## SnGeP4N8 (space group Pc)
r2SCAN+rVV10 results
bulk elastic modulus: 101 GPa